DFT results

Q: What does HSE06 at r2SCAN's lattice give for magnesium substituting for hafnium complexed with an interstitial hydrogen atom in monoclinic HfO2 (space group P2_1/c) (q = -1, point group C1)?
A: The H-O bond distance at the defect site is 0.986 Å and the H···O distance from the defect H atom to the nearest acceptor it points toward is 1.737 Å.